Calculated properties

## monoclinic zirconium oxide, substitutional Os impurity at the Zr site (Os<sub>Zr</sub>), charge -3, spin 1/2, about C1 symmetry, nucleus: Zr with 7 O at 2.10 to 2.25 Å, 2.9 Å from the atom with the most spin
PBEsol on HSE06 geometries results
remark: hardly checked against measurements for such a metal; this charge is never the stable one; the isotropic part lacks core polarization
axial ⁹¹Zr hyperfine coupling b (A∥ = a + 2b): 0.93 MHz

## ordered Hf<sub>0.5</sub>Zr<sub>0.5</sub>O<sub>2</sub> (space group Pc), Sr–vacancy complex (Sr<sub>Hf</sub>–V<sub>O</sub>), polar orthorhombic phase, Hf and Zr in alternate (001) planes, charge -1, spin 1/2, on the O site with 2 Hf and 1 Zr at a mean 2.11 Å, about C1 symmetry, nucleus: Zr with 6 O at 2.03 to 2.24 Å, with the most spin
r2SCAN on HSE06 geometries results
remark: the isotropic part lacks core polarization; in a test radical the isotropic part was over 25% off the all-electron value
axial ⁹¹Zr hyperfine coupling b (A∥ = a + 2b): -14.0 MHz